First-principles data

Rb3Ag2F6 in I4/mmm / DFT (r2SCAN) / B0 42 GPa
Rh13Mn3 in Im-3m, No. 229 / DFT (r2SCAN) / maximum local magnetic moment 3.79 μ_B / volume magnetization μ0M 0.00 T / magnitude of the spin polarisation P at the Fermi energy 0.00 % / E(lowest non-FM order) − E(FM) -80 meV per magnetic atom
Al2Mg2Se4S in P-3m1, No. 164 / hybrid DFT (HSE06) / computed minimum direct energy gap 2.35 eV
BePr2CaO5 in Pna21, No. 33 / DFT (r2SCAN) / elastic shear modulus 77 GPa / Young modulus 197 GPa